compound	case	functional	remark	base-10 logarithm of the unimolecular rate constant from the adsorbed state in s⁻¹ at 250 °C
bare WC(0001), ending in W	reaction [C6H5N]H* + Ru(EtCp)2 → [C6H5N]Ru(EtCp)* + EtCpH (Ru(EtCp)2 = bis(ethylcyclopentadienyl)ruthenium) at a full inhibitor layer of aniline (bound by aniline → C6H6N* + ½ H2; 3.4 per nm²), 0.88 nm² cell, gas at 10 Pa	transition-state theory on optB88-vdW//r2SCAN+rVV10	not checked against measurements; crowded by its periodic images; with estimated vibrations	-2.5
amorphous Al2O3 with 7.2 OH per nm²	reaction SiMe2(nOct)(NMe2) → SiMe2(nOct)* + NMe2* (SiMe2(nOct)(NMe2) = (dimethylamino)dimethyl(octyl)silane), 2.22 nm² cell, gas at 10 Pa	transition-state theory on HSE06-D3(BJ)//r2SCAN+rVV10	r2SCAN+rVV10 missed its lab check on sticking probabilities; a lower path may exist; crowded by its periodic images; one patch of a glass that a learned potential made; the slab has a lower form; with estimated vibrations	-7.9